Compound & Space group & Theory & Calculated band gap [eV] \\
\hline
C8H8FNO & Cc & HSE06 & 4.0 \\